Computed values

| Formula | Symmetry | Case | Functional | Work function Φ [eV] |
|---|---|---|---|---|
| Rh | - | (311) film, about 11 Å thick, with Pt for the outermost Rh | PBE | 5.3 |
| CeIr2Si2 | I4/mmm | (1 0 0) surface, 6.1 Å slab | PBEsol | 4.3 |